compound & space group & method & bulk modulus [GPa] \\
\hline
tetragonal intermetallic Ni$_2$Au & I4/mmm & PET-OMat-S (machine-learned potential) & 171 \\
Mo2PtCu & Pmm2 & DFT-PBEsol & 266 \\
tetragonal ordered NaMgAs$_{0.5}$Sb$_{0.5}$ & P4mm & DFT-PBEsol & 32 \\
monoclinic ordered Sr$_{0.75}$Ca$_{0.25}$Sb$_2$ & Cm & DFT-r2SCAN & 35 \\
trigonal WTiSi$_3$C$_5$ & P3m1 & SevenNet-l3i5 (machine-learned potential) & 196 \\
orthorhombic LaYMn$_2$Fe$_2$P$_4$ & C222 & DFT-PBEsol & 142 \\
tetragonal Ag$_2$AsPN$_4$ & I$\bar{4}$ & PET-OMAD-S (machine-learned potential) & 162 \\
rhombohedral Cs$_2$AgI (cesium silver iodide) & R3m & DFT-PBEsol & 8 \\